Calculated properties

crystal & space group & system & theory & remark & result \\
\hline
AlIn$_{3}$N$_{4}$ & Pmn2$_{1}$, no. 31 & - & DD-RSH-CAM with spin-orbit coupling & - & calculated VBM–CBM gap 1.8 eV \\
Ba$_{3}$Lu$_{2}$O$_{6}$ & P4$_{2}$/ncm, no. 138 & temperature: 300 & Boltzmann equation in r²SCAN & - & average relative linewidth ⟨Γ/ω⟩ at 300 K from the r2SCAN phonon Boltzmann equation 11.57 % \\
Mg3MnRh4 & Pmmm & (010) surface & r2SCAN & - & surface energy γ 1.8 J/m^2 \\
CuIn$_{2}$PSe$_{2}$ & I$\bar{4}$m2, no. 119 & temperature: 300 & HSE06 & - & lattice thermal conductivity along the c axis at 300 K (BTE, HSE06) 6.14 W/(m K) \\
Y5Zr3N8 & R-3m & - & r2SCAN & - & shear modulus of elasticity 150 GPa; E-modulus 361 GPa \\
O$_{4}$PbZr & P2$_{1}$2$_{1}$2, no. 18 & without spin polarization & r2SCAN & - & ρ 7.84 g/cm^3; cohesive energy E$_{c}$ 5.60 eV per atom \\
In$_{2}$O$_{7}$V$_{2}$ & C2/m, no. 12 & gap: HSE06, wavelength: 589, thickness: 500 & an independent-particle absorption spectrum (r²SCAN+U, shifted to HSE06's gap) & - & calculated absorption onset relative to the band gap 0.18 eV; refractive index at a wavelength of 589 nm 2.65; 589 nm birefringence 1.392 \\
Ca$_{2}$O$_{8}$W$_{3}$(110) surface & Cm, no. 8 & - & r²SCAN+rVV10 & - & surface energy γ 1.4 J/m^2 \\
BiGeLa & Cmcm, no. 63 & - & vdW-DF-cx & - & average volume per atom 28 Å³/atom \\
Ag2O3 & Fdd2 & temperature: 300, grain: 20, mass of: O, mass: 108.0 & Boltzmann equation in r²SCAN, with O's mass set to 108 & - & κ$_{l}$,avg (T = 300 K, grain size 20 nm, BTE/r2SCAN, mass of one species altered) 2.46 W/(m K) \\
zinc-blende AsB(211) surface & - & - & r²SCAN+rVV10 & may be polar & surface energy γ 2.1 J/m^2 \\
InNaO$_{2}$ & R$\bar{3}$m, no. 166 & - & phonons at Γ and the response to a field (r²SCAN) & - & low-frequency dielectric constant used as input to AMSET 9.7; ħω_po 64 meV \\